## MgNb2O6 [Pbcn]
r2SCAN+rVV10 results
density: 5.02 g/cm³
energy above competing phases: -59 meV/atom
cohesive energy: 6.64 eV/atom
experiment: density = 5.04 g/cm³ (columbite)

## SrNi2Ge2 [I4/mmm]
DFT (r2SCAN) results
density: 6.52 g/cm³
energy above competing phases: -16 meV/atom
cohesive energy: 4.29 eV/atom
states at Fermi level: 0.59 per eV per atom